Simulation summary

crystal	symmetry	system	method	remark	result
amorphous Ga-Zn-O with Ga:Zn = 1:5	-	Zn atom (bonded to 4 O at 1.94 to 2.19 Å), pristine, quenched model 1	LAK on r²SCAN geometries	such values missed their lab check; a learned potential made the glass	quadrupole coupling C_Q of ⁶⁷Zn 23.7 MHz
NiSi	Pnma, #62	migration of the P interstitial, at rest P takes a site of Ni and pushes that atom out, at the highest saddle for diffusion in three dimensions, P next to 4 Si and 5 Ni, host Si displaced off the lattice sites	DFT-r2SCAN	-	shortest P-Si distance 2.15 Å; shortest P-Ni distance 2.16 Å; distance of P from the nearest ideal Si site (a vacated one) 1.48 Å
pair of neutral B and Sn atoms in vacuum	-	lowest-energy state found, with respect to the isolated atoms	scalar-relativistic Hartree-Fock	not checked against measurements	interaction energy (1.5 Å apart) 6.202 eV; interaction energy (1.6 Å apart) 3.294 eV; interaction energy (1.8 Å apart) -0.092 eV; interaction energy (2 Å apart) -1.310 eV
Ru(10-11) with adsorbed H2O	-	-	rev-vdW-DF2	this method missed its lab check	adsorption energy (negative if bound) -0.65 eV
the gas-phase dissociation Ge(SH)2⁺ → Ge(SH) + SH⁺	-	-	ωB97M-V//ωB97X-D3(BJ)	not checked against measurements	dissociation energy at 0 K 4.67 eV
splitting of a free GeH2(OH2) molecule into neutral GeH(OH2) and H fragments	-	-	CCSD(T)//ωB97X-D3(BJ)	not checked against measurements	bond dissociation energy at 0 K 3.00 eV
Ga2O3 in the amorphous phase	-	Ga atom (bonded to 5 O at 1.87 to 1.96 Å) (the higher in coupling of 2 such), pristine, quenched model 3	LAK on r²SCAN geometries	such values missed their lab check; a learned potential made the glass	quadrupole coupling C_Q of ⁷¹Ga 15.0 MHz
gas-phase dissociative ionization e⁻ + SeCl(OEt) → SeCl⁺ + OEt + 2 e⁻	-	-	CCSD(T)//ωB97X-D3(BJ)	not checked against measurements; a structure keeps a stray imaginary mode	thermochemical threshold energy at 0 K 11.75 eV